Calculated properties

Formula & Case & Functional & Remark & Stable charge q for E$_{F}$ at the VBM of orthorhombic HfO$_{2}$ [e] & Favoured charge state with the Fermi level at the conduction band edge of orthorhombic HfO$_{2}$ [e] \\
\hline
interface-adjacent O vacancy for o-HfO$_{2}$(100) on a-SiO$_{2}$ & 0.4 Å inside o-HfO$_{2}$ from interface #2, site with 2 Hf neighbours & DFT-HSE06 & one site in one model; shallow levels aren't counted & 2 & -2 \\